[r2SCAN+rVV10] clean (110) surface of RuO2, reaction H2 → H* + H*, surface cell area 1.18 nm² (remark: r2SCAN+rVV10's magnetism here may be an artefact): d_TS(H–O) of the bond formed in the reaction = 1.47 Å, H-H distance at the transition state, for a bond that the reaction breaks = 0.91 Å, lower bound on the magnitude of the imaginary vibrational frequency at the transition state = 953 cm^-1, zero-point vibrational energy (ZPVE) correction to the transition-state energy vs separated reactants = 0.11 eV
[r2SCAN+rVV10] native copper oxide modeled as Cu2O(100) with 5.6 bridging OH nm⁻², reaction O-H* + Hf(OtBu)4 → O-Hf(OtBu)3* + tBuOH (Hf(OtBu)4 = tetrakis(tert-butoxo)hafnium), surface cell area 1.43 nm² (remark: crowded by its periodic images): d_TS(H–O) of the bond formed in the reaction = 1.28 Å, d_TS(Hf–O) of the bond formed in the reaction = 2.15 Å, d_TS(O–H) of the bond cleaved in the reaction = 1.17 Å, d_TS(Hf–O) of the bond cleaved in the reaction = 2.18 Å, lower bound on the magnitude of the imaginary vibrational frequency at the transition state = 881 cm^-1, zero-point vibrational energy (ZPVE) correction to the transition-state energy vs separated reactants = -0.04 eV
[r2SCAN+rVV10] amorphous SiO2 with a methylated surface, used as a model of SiOCH, having 2.8 Si-CH3 and 1.4 OH per square nanometer, reaction OH* + OctSH → C8H17S* + H2O (OctSH = 1-octanethiol), surface cell area 2.90 nm² (remark: one patch of a glass that a learned potential made; the slab may have a lower form): d_TS(H–O) of the bond formed in the reaction = 1.13 Å, d_TS(Si–S) of the bond formed in the reaction = 2.40 Å, d_TS(S–H) of the bond cleaved in the reaction = 1.75 Å, d_TS(Si–O) of the bond cleaved in the reaction = 1.80 Å, lower bound on the magnitude of the imaginary vibrational frequency at the transition state = 642 cm^-1, zero-point vibrational energy (ZPVE) correction to the transition-state energy vs separated reactants = 0.01 eV
[r2SCAN+rVV10] Ru(0001) with a 0.25 ML p(2×2) O overlayer in hcp hollow sites, reaction MeOH → OMe* + H* (dissociative adsorption), 1.01 nm² supercell: TS bond length of the H–O bond that is cleaved = 1.48 Å, lower bound on the imaginary vibrational wavenumber of the transition state = 97 cm^-1
[r2SCAN+rVV10] amorphous Al2O3 with 7.2×10¹⁴ OH/cm², reaction C3H7Cl2OSi* + H* → C3H8Cl2OSi at a full inhibitor layer of trichloro(propyl)silane (bound by Si(nPr)Cl3 + H* → SiC3H7Cl2* + HCl; 2.7 per nm²), surface cell area 1.11 nm² (remark: one patch of a glass that a learned potential made; the slab has a lower form): d_TS(H–O) of the bond formed in the reaction = 1.09 Å, d_TS(O–H) of the bond cleaved in the reaction = 1.37 Å, d_TS(O–Al) of the bond cleaved in the reaction = 2.06 Å, lower bound on the magnitude of the imaginary vibrational frequency at the transition state = 255 cm^-1, ZPE correction to the barrier = -0.09 eV
[r2SCAN+rVV10] amorphous HfO2 with 6.7 OH per nm², reaction O-H* + HfCp(OMe)3 → O-Hf(C5H5)(OMe)2* + MeOH (HfCp(OMe)3 = (cyclopentadienyl)trimethoxohafnium), 1.19 nm² cell (remark: one patch of a glass that a learned potential made): d_TS(H–O) of the bond formed in the reaction = 1.14 Å, d_TS(Hf–O) of the bond formed in the reaction = 2.13 Å, d_TS(O–H) of the bond cleaved in the reaction = 1.33 Å, d_TS(Hf–O) of the bond cleaved in the reaction = 2.19 Å, lower bound on the magnitude of the imaginary vibrational frequency at the transition state = 220 cm^-1, zero-point vibrational energy (ZPVE) correction to the transition-state energy vs separated reactants = 0.05 eV
[r2SCAN+rVV10] NH2/NH-terminated amorphous Si3N4 (4.3 NH2/nm², 4.3 NH/nm²), reaction N-H* + Hf(OtBu)4 → N-Hf(OtBu)3* + tBuOH (Hf(OtBu)4 = tetrakis(tert-butoxo)hafnium), surface cell area 2.33 nm² (remark: one patch of a glass that a learned potential made; the slab has a lower form): d_TS(H–O) of the bond formed in the reaction = 1.25 Å, d_TS(Hf–N) of the bond formed in the reaction = 2.27 Å, d_TS(N–H) of the bond cleaved in the reaction = 1.28 Å, d_TS(Hf–O) of the bond cleaved in the reaction = 2.29 Å, lower bound on the magnitude of the imaginary vibrational frequency at the transition state = 944 cm^-1, zero-point vibrational energy (ZPVE) correction to the transition-state energy vs separated reactants = 0.01 eV
[r2SCAN+rVV10] amorphous Ta2O5 with 4.7×10¹⁴ OH/cm², reaction O-H* + MoO2(acac)2 → O-MoO(OH)(acac)2* (MoO2(acac)2 = bis(acetylacetonato)dioxomolybdenum), surface cell area 1.27 nm² (remark: one patch of a glass that a learned potential made; the slab has a lower form): d_TS(H–O) of the bond formed in the reaction = 1.19 Å, d_TS(Mo–O) of the bond formed in the reaction = 2.15 Å, d_TS(O–H) of the bond cleaved in the reaction = 1.20 Å, lower bound on the magnitude of the imaginary vibrational frequency at the transition state = 428 cm^-1
[r2SCAN+rVV10] amorphous MoO3 with 4.1 OH per nm² (a model of molybdenum's native oxide), reaction O-H* + RuO4 → O* and (RuO4·H)*, 1.46 nm² cell (remark: one patch of a glass that a learned potential made): d_TS(H–O) of the bond formed in the reaction = 1.04 Å, d_TS(O–H) of the bond cleaved in the reaction = 1.52 Å, lower bound on the magnitude of the imaginary vibrational frequency at the transition state = 49 cm^-1
[r2SCAN+rVV10] amorphous TiO2 with 4.1×10¹⁴ OH/cm², reaction C5H7O2* + H2O → Hacac + OH* at a full inhibitor layer of acetylacetone (enol) (bound by Hacac + OH* → C5H7O2* + H2O; 2.0 per nm²), surface cell area 1.46 nm² (remark: one patch of a glass that a learned potential made): d_TS(H–O) of the bond formed in the reaction = 1.00 Å, d_TS(O–Ti) of the bond formed in the reaction = 1.93 Å, d_TS(O–H) of the bond cleaved in the reaction = 1.77 Å, shorter of the two scissile oxygen–titanium bond distances at the transition state = 2.01 Å, longer of the two scissile O–Ti bond lengths in the TS geometry = 3.78 Å, lower bound on the magnitude of the imaginary vibrational frequency at the transition state = 41 cm^-1
[r2SCAN+rVV10] amorphous WO3 with an OH density of 4.1 nm⁻², as a model of native W oxide, reaction Ru(dmbd)(CO)3 → C9H9O3Ru* + H* (by C-H scission; Ru(dmbd)(CO)3 = tricarbonyl(2,3-dimethylbutadiene)ruthenium), surface cell area 1.46 nm² (remark: one patch of a glass that a learned potential made): d_TS(H–O) of the bond formed in the reaction = 1.27 Å, d_TS(C–W) of the bond formed in the reaction = 2.19 Å, d_TS(C–H) of the bond cleaved in the reaction = 1.37 Å, lower bound on the magnitude of the imaginary vibrational frequency at the transition state = 1208 cm^-1
[r2SCAN+rVV10] clean Cu(111), reaction C2H5O* + H2O → EtOH + OH* at a full inhibitor layer of ethanol (bound by EtOH → C2H5O* + ½ H2; 4.7 per nm²), surface cell area 1.48 nm²: d_TS(H–O) of the bond formed in the reaction = 1.09 Å, d_TS(O–H) of the bond cleaved in the reaction = 1.34 Å, smallest of the 3 scissile oxygen–copper bond distances at the transition state = 2.03 Å, longest of the 3 scissile O–Cu bond lengths in the TS geometry = 3.02 Å, lower bound on the magnitude of the imaginary vibrational frequency at the transition state = 70 cm^-1, zero-point vibrational energy (ZPVE) correction to the transition-state energy vs separated reactants = 0.02 eV
[r2SCAN+rVV10] amorphous InGaZnO4 with 6.9×10¹⁴ OH/cm², reaction C3H9OSi* + H* → C3H10OSi at a full inhibitor layer of (dimethylamino)trimethylsilane (bound by SiMe3(NMe2) + H* → SiC3H9* + C2H7N; 3.4 per nm²), surface cell area 1.16 nm² (remark: one patch of a glass that a learned potential made; the saddle may be that of another motion; the slab has a lower form): d_TS(H–O) of the bond formed in the reaction = 0.97 Å, d_TS(O–H) of the bond cleaved in the reaction = 2.71 Å, d_TS(O–In) of the bond cleaved in the reaction = 2.29 Å, d_TS(O–Ga) of the bond cleaved in the reaction = 3.08 Å, lower bound on the magnitude of the imaginary vibrational frequency at the transition state = 188 cm^-1, ZPE correction to the barrier = -0.02 eV
[r2SCAN+rVV10] hydroxylated (-111) surface of monoclinic ZrO2, with 4.5 bridging OH groups per nm², reaction EtOH → OEt* + H* (by O-H scission; EtOH = ethanol), surface cell area 1.33 nm²: d_TS(H–O) of the bond formed in the reaction = 1.31 Å, d_TS(O–Zr) of the bond formed in the reaction = 2.19 Å, d_TS(O–H) of the bond cleaved in the reaction = 1.12 Å, lower bound on the magnitude of the imaginary vibrational frequency at the transition state = 240 cm^-1
[r2SCAN+rVV10] TiN(111) with θ(O) = 1 at the next N sites and θ(H) = 1/3 on top of the O, reaction O-H* + MoO2Cl2 → O-MoOCl2(OH)*, surface cell area 0.93 nm²: d_TS(H–O) of the bond formed in the reaction = 1.31 Å, d_TS(Mo–O) of the bond formed in the reaction = 2.58 Å, d_TS(O–H) of the bond cleaved in the reaction = 1.10 Å, lower bound on the magnitude of the imaginary vibrational frequency at the transition state = 309 cm^-1
[r2SCAN+rVV10] Si(100)-(2×1) with one Si–OH and one Si–H per dimer and all Si–OH sites along the same edge of the row, reaction OH* + BuSH → SBu* + H2O (BuSH = butanethiol), surface cell area 1.18 nm²: d_TS(H–O) of the bond formed in the reaction = 1.01 Å, d_TS(Si–S) of the bond formed in the reaction = 2.62 Å, d_TS(S–H) of the bond cleaved in the reaction = 2.05 Å, d_TS(Si–O) of the bond cleaved in the reaction = 1.86 Å, lower bound on the magnitude of the imaginary vibrational frequency at the transition state = 80 cm^-1, zero-point vibrational energy (ZPVE) correction to the transition-state energy vs separated reactants = 0.07 eV